{"formula": "Hf6FeCo2N6", "sg": "Fmmm", "xc": "MS1", "total magnetic moment per atom [μB/atom]": 0.09}
{"formula": "La2Pd4As3Te", "sg": "P-4m2", "case": "Bi_As (4-fold site), 16.7% Bi doping", "xc": "r2SCAN", "unit-cell edge length a [Å]": 4.499, "unit cell dimension c [Å]": 10.58, "average distance from the impurity site to the 4 nearest atoms [Å]": 2.859, "lattice volume change on a per-atom basis [%]": 3.188}
{"formula": "Ga6Al2P3As5", "sg": "Pm", "case": "P_As⁰ (site 2 of 5), calculated in a cell of 32 atoms", "xc": "r2SCAN", "average outward breathing displacement of the defect's nearest neighbours [Å]": -0.057, "maximum host-atom displacement [Å]": 0.059}
{"formula": "Ti3RePd10Cu2", "sg": "Pmmm", "xc": "SevenNet-l3i5 (machine-learned potential)", "S-wave velocity of the polycrystalline material [km s⁻¹]": 2.206, "elastic Debye temperature θ_D [K]": 300.8}
{"formula": "Cd5ZnS4Se2", "sg": "Pmm2", "case": "neutral S vacancy (site 2 of 3), 24-atom cell", "xc": "Hartree-Fock", "calculated maximum gap around the Fermi energy [eV]": 7.390, "calculated energy gap between occupied and unoccupied states [eV]": 7.390}
{"formula": "Ag2SiSTe2", "sg": "Cmc2_1", "xc": "PBEsol", "ΔH_f [eV per atom]": -0.11}
{"formula": "Co9B2CSn3", "sg": "P-3m1", "xc": "r2SCAN", "average volume per atom [Å³/atom]": 11.2}
{"formula": "In2Ga2TeS5", "sg": "Cm", "xc": "HSE06+D3(BJ)", "strong optical absorption onset E_onset at 10 μm⁻¹ [eV]": 2.996, "R(589 nm) [%]": 23.05, "real refractive index (589 nm)": 2.847, "imaginary refractive index (589 nm)": 0.015, "real refractive index (193 nm)": 2.563, "imaginary refractive index (193 nm)": 1.977}
{"formula": "Nb5Al3", "case": "(101) slab, ~11 Å thick, outermost Nb replaced by Zr", "xc": "LDA", "vacuum work function [eV]": 3.69}
{"formula": "Cu2MnGeS4", "sg": "Fmm2", "xc": "PBEsol", "total magnetic moment per atom [μB/atom]": 0.62}
{"formula": "Hf2CuGe(010) surface", "sg": "P2_1/m", "case": "3.7 Å slab", "xc": "HSE06", "remark": "doubtful: it includes the strain energy of another functional's geometry", "E_surf [J/m²]": 2.02}
{"formula": "BaCaSnAsP", "sg": "Cmc2_1", "xc": "HSE06", "energy relative to the composition-weighted average of BaCaSnAs2 and BaCaSnP2 in their Cmc21 forms [meV per atom]": 12.18}
{"formula": "Ni3Au3Te8", "sg": "R-3m", "case": "Cu_Au (6-fold site), 1 of 6 replaced", "xc": "PBEsol", "substitution energy [eV]": -0.02}
{"formula": "MgLa2Zn(110) surface", "sg": "P4/mmm", "case": "10.7 Å slab", "xc": "HISS", "vacuum work function [eV]": 2.81}
{"formula": "CaPd2Sn(10-10) surface", "sg": "P6_3/mmc", "case": "11.8 Å slab", "xc": "PBEsol", "calculated energy gap [eV]": 0.00}
{"formula": "CoAg2Cu", "sg": "Pmm2", "case": "Mn substituting for Cu, 25% Mn", "xc": "PBEsol+DMFT", "long-time d-shell moment in the paramagnet (maximum over sites) [μB]": 3.858, "maximum equal-time d-shell moment [μB]": 3.944}